Simulation summary

CaAsO3 [No. 148] | DFT (PBEsol) | Debye temperature from elastic constants: 469.5 K
Zr6N6TeS2 [P-31m] | DFT-LDA (remark: doubtful: it includes the strain energy of another functional's geometry) | formation energy from the elements: -1.89 eV atom⁻¹
Zr4Ta4TeSe3 [No. 107] | r²SCAN+D3(BJ) (remark: doubtful) | second-order elastic constant C12: 27.86 GPa
Sn3ZnS4 [Pm-3m] | DFT-LDA | formation energy from the elements: -0.43 eV atom⁻¹